Computed values

YZnGa3 [I4mm, tetragonal]
functional: hybrid DFT (HSE06)
lowest optical phonon frequency at Γ (imaginary shown as negative): 26.00 cm⁻¹

HfPtNiSi2 [I-4m2, tetragonal]
functional: DFT (PBEsol)
lowest optical phonon frequency at Γ (imaginary shown as negative): 61.06 cm⁻¹

EuAgSeF [P4/nmm, tetragonal], +2% strain applied along the [110] axis
functional: PET-OMat-S (machine-learned potential)
lowest optical phonon frequency at Γ (imaginary shown as negative): 35.83 cm⁻¹

aluminum sulfide [R-3, rhombohedral]
functional: DFT (PBEsol)
lowest optical phonon frequency at Γ (imaginary shown as negative): 161.9 cm⁻¹
c-axis lattice thermal conductivity at 300 K: 5.670 W m-1 K-1

ordered In0.25Ga0.75As0.25Sb0.75 [P3m1, trigonal]
functional: DFT (PBEsol)
lowest optical phonon frequency at Γ (imaginary shown as negative): 29.18 cm⁻¹

CaSc2AlO [P4/mmm, tetragonal]
functional: hybrid DFT (HSE06)
lowest optical phonon frequency at Γ (imaginary shown as negative): 160.7 cm⁻¹

Ga2AlAs3 [C222, orthorhombic]
functional: GFN1-xTB (tight binding)
lowest optical phonon frequency at Γ (imaginary shown as negative): 56.68 cm⁻¹

Nb2MoAu [Fm-3m, cubic]
functional: DFT (PBEsol)
lowest optical phonon frequency at Γ (imaginary shown as negative): 124.3 cm⁻¹

AgMg2AlTe4 [I-42m, tetragonal], at p = 1.5 GPa
functional: DFT (r2SCAN)
lowest optical phonon frequency at Γ (imaginary shown as negative): 36.63 cm⁻¹

Ca3Zn [Pm-3m, cubic]
functional: DFT (r2SCAN)
lowest optical phonon frequency at Γ (imaginary shown as negative): 57.37 cm⁻¹

AgAuBr2Cl2 [P-1], -3% biaxial strain in the (001) plane
functional: PET-MAD-S 1.6+D3(BJ) (machine-learned potential)
lowest optical phonon frequency at Γ (imaginary shown as negative): 28.59 cm⁻¹

Si7C [I-42m, tetragonal], at p = 7.5 GPa
functional: DFT (r2SCAN)
lowest optical phonon frequency at Γ (imaginary shown as negative): 170.0 cm⁻¹
average lattice thermal conductivity at 300 K: 104.2 W m-1 K-1
lattice thermal conductivity κ⊥ (normal to c) at 300 K: 109.2 W m-1 K-1
c-axis lattice thermal conductivity at 300 K: 94.21 W m-1 K-1
directionally averaged lattice thermal conductivity at 300 K without isotope scattering: 110.0 W m-1 K-1

Co2NiSn3 [C2/m, monoclinic], cell parameters taken from Co2NiAl3
functional: DFT (r2SCAN)
lowest optical phonon frequency at Γ (imaginary shown as negative): 78.74 cm⁻¹

TiNbAl [P6_3/mmc, hexagonal]
functional: MACE-MPA-0 (machine-learned potential)
lowest optical phonon frequency at Γ (imaginary shown as negative): 88.62 cm⁻¹

ordered BaSi0.5Ge0.5O3 [Fm-3m, cubic]
functional: rigid-ion Morse (force field)
lowest optical phonon frequency at Γ (imaginary shown as negative): -63.99 cm⁻¹

cubic perovskite BaMoO3 [Pm-3m], -1% uniaxial strain along [111]
functional: PET-OMAD-S (machine-learned potential)
lowest optical phonon frequency at Γ (imaginary shown as negative): 135.4 cm⁻¹

In4NAs3 [P3m1, trigonal], at p = 1.5 GPa
functional: MACE-MPA-0 (machine-learned potential)
lowest optical phonon frequency at Γ (imaginary shown as negative): 29.84 cm⁻¹

CsZnSb [P-6m2, hexagonal]
functional: DFT (PBEsol)
lowest optical phonon frequency at Γ (imaginary shown as negative): 54.96 cm⁻¹

SrAgPO4 [I-4]
functional: MACE-MPA-0 (machine-learned potential)
lowest optical phonon frequency at Γ (imaginary shown as negative): 43.97 cm⁻¹

Sc4In3N7 [R3m, rhombohedral], -3% strain applied along the [0001] axis
functional: DFT (PBEsol)
lowest optical phonon frequency at Γ (imaginary shown as negative): 71.18 cm⁻¹
mean high-frequency relative permittivity: 9.766
long-wavelength index of refraction (isotropic average): 3.125

ordered ZnS0.8Se0.2 [R3m, rhombohedral]
functional: hybrid DFT (HSE06)
lowest optical phonon frequency at Γ (imaginary shown as negative): 44.51 cm⁻¹

CsRbAu2Br2F4 [Cm]
functional: PET-MAD-S 1.6 (machine-learned potential)
lowest optical phonon frequency at Γ (imaginary shown as negative): 28.65 cm⁻¹

CdIn2GeO6 [R3]
functional: DFT (r2SCAN)
lowest optical phonon frequency at Γ (imaginary shown as negative): 101.2 cm⁻¹
mean high-frequency relative permittivity: 4.413
long-wavelength index of refraction (isotropic average): 2.101

H5NBr2 [Imm2, orthorhombic]
functional: rVV10
lowest optical phonon frequency at Γ (imaginary shown as negative): 62.71 cm⁻¹

Sr2LaBiO6 [R-3, rhombohedral], cell parameters taken from Ca2LaBiO6
functional: DFT (r2SCAN)
lowest optical phonon frequency at Γ (imaginary shown as negative): 57.74 cm⁻¹

La2NiC2 [I4/mmm, tetragonal]
functional: DFT (r2SCAN)
lowest optical phonon frequency at Γ (imaginary shown as negative): 77.48 cm⁻¹

Ga3P2Sb [I-4m2, tetragonal]
functional: DFT (PBEsol)
lowest optical phonon frequency at Γ (imaginary shown as negative): 60.51 cm⁻¹
average lattice thermal conductivity at 300 K: 22.59 W m-1 K-1
lattice thermal conductivity κ⊥ (normal to c) at 300 K: 25.96 W m-1 K-1
directionally averaged lattice thermal conductivity at 300 K without isotope scattering: 23.43 W m-1 K-1

InGa6Sb7 [I-4m2, tetragonal]
functional: DFT (r2SCAN)
lowest optical phonon frequency at Γ (imaginary shown as negative): 34.18 cm⁻¹
average lattice thermal conductivity at 300 K: 16.77 W m-1 K-1
lattice thermal conductivity κ⊥ (normal to c) at 300 K: 19.53 W m-1 K-1
directionally averaged lattice thermal conductivity at 300 K without isotope scattering: 17.01 W m-1 K-1

ordered InAs0.8Sb0.2 [R3m, rhombohedral], -1.5% strain applied along the [11-20] axis
functional: PET-MAD-S 1.6 (machine-learned potential)
lowest optical phonon frequency at Γ (imaginary shown as negative): 28.03 cm⁻¹

ZrInAl2 [I-4m2, tetragonal]
functional: MACE-MPA-0 (machine-learned potential)
lowest optical phonon frequency at Γ (imaginary shown as negative): 122.5 cm⁻¹

CdRhNiIn [F-43m, cubic]
functional: DFT (r2SCAN)
lowest optical phonon frequency at Γ (imaginary shown as negative): 131.2 cm⁻¹

SrCuAgGeS3Se [P1, triclinic], at p = 2 GPa
functional: PET-OMAD-S (machine-learned potential)
lowest optical phonon frequency at Γ (imaginary shown as negative): 44.02 cm⁻¹